LAK on r²SCAN geometries run on amorphous In-Ga-Zn-O (In:Ga:Zn = 1:4:1), O atom (bonded to 4 Ga; 3.21 Å from the defect) at an O vacancy holding one H (charge -1; as H on metal; the missing O was bonded to 3 Ga; nearest metals Ga at 1.8 Å, Ga at 2.0 Å, Ga at 2.3 Å, In at 2.8 Å and Ga at 2.9 Å) (remark: such values missed their lab check; a learned potential made the glass; metals trap two of the electrons, and in HSE06 such forms are almost never as stable as charge +1; includes a lasting rearrangement of the glass) finished: ¹⁷O quadrupolar coupling constant C_Q = -2.42 MHz
RPBE//r²SCAN+rVV10 run on Br-adsorbed Pt(111) (θ = 1.2 Br/nm², initially adsorbate-free surface), simulation cell with a 0.80 nm² cross-section parallel to the surface (remark: r2SCAN+rVV10 missed its lab check on level shifts; r2SCAN+rVV10's magnetism here may be an artefact) finished: electron work function = 5.14 eV, work function change upon surface modification = -0.36 eV
ωB97M-V/C-PCM//B3LYP-D4 run on cleavage of the Si–N bond of the silicon nitride cluster model Si(NHSiH₃)₂(NH₂)-NHSiH₃ by HF in aqueous solution, extra explicit waters: 3, etchant: 1 M, mechanism: associative (remark: this method missed its lab check; the change with temperature is unreliable; probably overstates the barrier, as another protonated group would leave first; ωB97M-V's Si-N barriers are far below those from measured etch rates) finished: log10 of the Eyring rate constant per bond (s⁻¹) at 80 °C and 1 M etchant = 2.5
r²SCAN run on wurtzite aluminum nitride, tantalum incorporated on the aluminum sublattice, charge state +2 finished: ⟨q_Bader⟩ over 3 N atoms at 1.9 Å from the defect centre = -2.06 e, Bader charge of one N atom 2.0 Å from the defect center = -2.06 e, Bader charge of one N atom 2.9 Å from the defect center = -2.39 e, ⟨q_Bader⟩ over 3 Al atoms at 3.1 Å from the defect centre = 2.40 e, ⟨q_Bader⟩ over 7 Al atoms at 3.2 Å from the defect centre = 2.40 e
LAK on r²SCAN geometries run on amorphous In-Zn oxide (In:Zn = 1:3), interstitial H (charge 0; as H on metal; nearest metals Zn at 1.7 Å, Zn at 2.0 Å, Zn at 2.2 Å, Zn at 2.7 Å and Zn at 2.8 Å) (remark: not checked against measurements; a learned potential made the glass; the structure isn't a minimum in HSE06; this form is never the stable one in HSE06) finished: standard deviation σ of the entire In, Ga and H hyperfine pattern in ESR = 15.1 mT, standard deviation of the full EPR spectrum due to In, Ga and H hyperfine splittings excluding the largest-contributing nucleus = 4.6 mT, normalized participation ratio of the spin density (~150-atom cell) = 0.048
r²SCAN run on zinc (Zn) (P6₃/mmc, No. 194), glide on (112̄2) with slip vector 1/3[1̄1̄23] (remark: not checked against measurements) finished: unstable stacking-fault energy, relaxed only along the normal = 636 mJ/m², normalized displacement at the GSFE curve maximum, with atoms relaxed only normal to the fault plane = 0.75, ideal shear strength (atoms relaxed only normal to the slip plane) = 8.88 GPa
transition-state theory on optB88-vdW//r²SCAN+rVV10 run on amorphous Al₂O₃ with 7.2 × 10¹⁴ F atoms/cm², HfCl4 adsorbed, cell footprint 1.11 nm², gas pressure set to 10 Pa (remark: not checked against measurements; includes a rearrangement of the surface; one patch of a glass that a learned potential made; the slab has a lower form) finished: log10 of the equilibrium site occupancy (fraction of sites) by the intact molecule at 250 °C, neglecting reactions = -1.3
one-shot HSE06 on r²SCAN+rVV10 orbitals and geometries run on a free-standing (110) film of 6 cation layers cut from tetragonal (P42/nmc) HfO2, indexed on a 3.6 × 3.6 × 5.2 Å cell, in-plane lattice relaxed, with areas as cut, bare, held to its symmetry (remark: not checked against measurements; keeps its phase only while its symmetry is held) finished: surface energy σ (mean of both faces) = 1.78 J/m², energy measured from that of the bulk P21/c monoclinic structure = 636.7 meV per cation
HSE06 + Boltzmann transport with a constant mean free path run on LiCu2Si (Fm-3m), r2SCAN structure (remark: the same calculation in r2SCAN missed its lab check) finished: ordinary low-field Hall coefficient RH at 295 K (negative for electrons) = 1.63 ×10⁻¹⁰ m³/C
r²SCAN ΔSCF run on indium gallium oxide (amorphous, 1 In per 1 Ga), O atom (of a hydroxyl; neighbours Ga at 1.90 Å (which has 4 O), Ga at 1.90 Å (4 O); H at 1.002 Å; 1.0 Å from the defect) at an O vacancy holding two H (charge +2; as one H on metal and a hydroxyl; the missing O was bonded to 1 In and 2 Ga; nearest metals In at 2.0 Å, Ga at 2.2 Å, Ga at 2.2 Å, Ga at 3.2 Å and In at 3.3 Å) (remark: a learned potential made the glass; the structure isn't a minimum in HSE06; without the cell's charged background, about 0.2 eV higher per unit of positive charge) finished: O 1s binding energy relative to the average for oxygen in the defect-free film = 1.66 eV
binary-encounter-Bethe (BEB) theory on Hartree-Fock orbitals with an ωB97M-V threshold run on gaseous FCN, name: cyanogen fluoride (remark: not checked against measurements) finished: position of the maximum in the electron ionisation cross-section = 100 eV
rev-vdW-DF2 run on *SiCl₃CH₃ → *SiCl₂CH₃ + *Cl on the Ni/Si-terminated NiSi(111) facet (remark: not checked against measurements) finished: reaction energy at infinite separation of the adsorbed species = -1.36 eV
GGA-PBEsol run on fcc Cu(111) / fcc Al(111) interface, layers listed bottom to top, 9:7 commensurate supercell, up to 0.7% strain, close-packed directions misaligned by 19° between successive crystals (remark: the same calculation in r2SCAN missed its lab check; an idealized interface) finished: adhesion work of Al atop Cu = 2.68 J/m²
r²SCAN+rVV10//rev-vdW-DF2 run on BO adsorbed on Si-terminated NiSi2(111) (remark: the same calculation in rev-vdW-DF2 missed its lab check) finished: energy of formation from BH₃(g), H₂O(g) and H₂(g) = -1.25 eV
r²SCAN run on 4H-SiC (P63mc), interstitial Ar, in the lowest form on its migration path (remark: not checked against measurements) finished: V_rel (q = 0) = 20.1 Å^3
r²SCAN+rVV10 run on zinc blende AlN co-doped with 4.17% Zn and 2.08% Ta on the cation sites, zero pressure, one Al₄₅Zn₂TaN₄₈ SQS finished: N effective coordination number = 4.0, mean bond distance of N to its bonded neighbours = 1.895 Å
r²SCAN run on Al-site P at the commensurate NiAl(110)/TaN(0001) heterointerface, with TaN in the WC structure type and Ta-terminated, solute on the most compressed Al site, one per 1.51 nm², 13:20 cell match, 16.1° rotation, TaN strain 1.5% and -0.6% (remark: not checked against measurements; an idealized interface, with no sites tried inside the TaN) finished: E_seg relative to a substitutional site in bulk NiAl (negative if bound) = -1.70 eV
HSE run on α-quartz silica (P3₂21, No. 154), nitrogen incorporated on the oxygen sublattice (remark: not checked against measurements) finished: ZPL (e⁻ capture at q = 0) = 4.09 eV, Franck–Condon relaxation energy on electron trapping by the 0 charge state = 1.43 eV, average phonon energy ⟨ħω⟩ for electron trapping at a defect of charge 0 = 101 meV, lower bound on the HR factor for electron capture at charge 0 = 14.3, classical activation energy for non-radiative electron capture by a centre of charge 0 = 1.23 eV, vertical emission energy for radiative electron capture by the 0 state = 2.66 eV
LDA + Kubo-Greenwood on PBEsol geometries run on tantalum carbide (TaC) (Fm3̄m, No. 225), B randomly substituted for C, mean over directions with stationary atoms, defect-to-lattice-site ratio 12.0:100, or 24% of the carbon positions (remark: not checked against measurements) finished: ρ_res = 9.2 μΩ cm, ratio of residual resistivity ρ0 to defect content = 0.77 μΩ cm per % of sites
RPBE//r²SCAN+rVV10 run on fluorine-passivated β-Ga₂O₃(010) with 11.6 fluorine atoms per nm², ligand transfer F* + SiCl4 → Cl* + SiFCl3, which hands Cl to a top Ga atom (originally bonded to 3 F and 2 O; already with 2 Cl in place of as many F), simulation cell with a 1.37 nm² cross-section parallel to the surface (remark: not checked against measurements; the surface is metastable, as it has a lower form) finished: binding energy of the reactant on the surface before reaction (negative if bound) = 0.66 eV
RPBE//r²SCAN+rVV10 run on clean GaN(10-10), reaction NH2N(CH3)2(g) → NH2* + N(CH3)2* (dissociative adsorption; NH2 goes to the N atom and N(CH3)2 to the Ga atom) at two top atoms that surface each other across a trough (bare Ga and bare N), 1.32 nm² cell (remark: not checked against measurements) finished: pre-reaction adsorption energy, negative when bound = -1.05 eV, E(product) − E(separated reactants) = -0.33 eV
LAK on r²SCAN geometries run on amorphous In-Ga-Zn-O (In:Ga:Zn = 4:2:3), In atom (bonded to 5 O at 2.02 to 2.25 Å), quenched structure 3, no defects (remark: such values missed their lab check, which had only other elements; a learned potential made the glass) finished: ¹¹⁵In quadrupolar coupling constant C_Q = 206 MHz
HISS run on a Ga dangling bond (backed by three N) near the interface of SiO2 on the polar faces of GaN, 0.6 Å into the GaN from interface 1, the Ga face, (0001), of GaN against SiO2 (remark: one site in one model; the same calculation in HSE06 failed its lab check on Si and SiC) finished: Et − Ev (+1/0), GaN = 3.41 eV
ωB97M-V//ωB97X-D3(BJ) run on gaseous P(NMe2)3, name: tris(dimethylamino)phosphine finished: ΔE for cation relaxation from the neutral equilibrium structure = -0.79 eV
r²SCAN+rVV10 run on organosilicate glass (SiCOH) with two methyl groups to three Si (modelled as Si27C18O45H54), reaction Si-O + H2 → Si-H + H-O of one molecule with one Si-O bond, at one 1.64 Å bond picked as typical, with the attacked Si bonded to 3 O and 1 C, and the leaving O to 2 Si at an angle of 138° to the bond, at the transition state (remark: the glass is a bond-switching model) finished: imaginary frequency ν‡ with the rest of the glass network frozen = 596 cm-1, distance between the attacked Si and the leaving O = 1.90 Å, Si···H separation of the attacked centre and the guest molecule's attacking atom = 1.67 Å, distance between the molecule's attacking and transferred hydrogen atoms = 1.24 Å, distance d(O–H) between the leaving and transferred atoms = 1.06 Å
HSE06 on r²SCAN geometries run on Te-doped 4H-SiC (P6₃mc, 1.0×10²¹ cm⁻³, 2.08% of Si sites substituted), dopants: neutral and periodic, site: hexagonal, neighbors: 4 C, lattice: undoped r2SCAN, site symmetry: 3m, SOC: off (remark: not checked against measurements; another form is close in energy, and other methods may prefer it; one dopant per cell can't show mixed charge states) finished: host-band free-carrier count per dopant = 0.00
PBE0-D3(BJ) on r²SCAN+rVV10 geometries run on non-crystalline SiC hydrogenated to 42 at.% H (cell formula Si₄₀C₄₄H₆₀), reaction Si-CH3 + HCl → Si-Cl + CH4 of one molecule with one Si-CH3 bond, at one 1.87 Å bond picked for a low transition state, with the attacked Si bonded to 1 H and 3 C, and the leaving C to 3 H and 1 Si at angles of 107°, 112° and 114° to the bond (remark: barely checked against measurements; the glass is a bond-switching model; probably about 0.2 eV too low, to judge by coupled cluster on molecules) finished: transition state energy ETS (referenced to the free gas and pristine glass) = 0.98 eV, energy barrier relative to the most stable pre-reaction complex at the bond = 1.06 eV
LDA on r²SCAN+rVV10 geometries run on freestanding MgO thin film with (210) surfaces and 16 cation layers derived from the Fm-3m rocksalt structure, 2 adsorbed HF per face in a 2×1 cell (39 Å²) (remark: not checked against measurements; sensitive to the arrangement of H) finished: magnitude of the vacuum-level offset between the two faces = 0.00 eV
harmonic transition-state theory on r²SCAN+rVV10//rev-vdW-DF2 run on RuO(OH)* + H* -> RuO* + H₂O* step on the Ru/Si-terminated CsCl-type RuSi(110) slab (remark: the same calculation in rev-vdW-DF2 missed its lab check on barriers; the saddle is only one stage's, and another may be higher; the barrier may be too low, as DFT didn't follow the whole path; DFT didn't follow the whole path) finished: log10 of the forward rate constant in site⁻¹ s⁻¹ at 200 °C and unit coverages = -2.3, log10 of the forward rate constant in site⁻¹ s⁻¹ at 300 °C and unit coverages = 0.6, log10 of the forward rate constant in site⁻¹ s⁻¹ at 400 °C and unit coverages = 2.5, log10 of the site-normalized backward rate constant in s⁻¹ at unit coverages, 300 °C = 5.4
r²SCAN+rVV10 run on CF4 adsorbed on Si(100)-(2×1), with one NH2 and one H on each dimer, and every NH2 on the same side of the row, coverage 0.85 per nm², intact finished: min. nonbonded d(F···H), F in adsorbate, H in surface = 2.56 Å, largest-magnitude change in C-F bond length on adsorption (signed) = -0.003 Å
rev-vdW-DF2 run on reaction Ni(tmeda)Cl* + AlH(CH3)2Cl* → Ni(tmeda)(CH3)Cl* + AlH(CH3)Cl* on Al/Ni-terminated NiAl(110), tmeda: tetramethylethylenediamine (remark: this method missed its lab check; only an estimate, as no saddle converged; further bonds break past the saddle) finished: activation energy relative to the separately adsorbed reactants = 1.32 eV
optB88-vdW//rev-vdW-DF2 run on dissociation step *CCCHCHCC → *CHCHCC + *C2 on the (321) facet of Mo (remark: the same calculation in rev-vdW-DF2 missed its lab check) finished: reaction barrier measured from the adsorbed reactant = 0.95 eV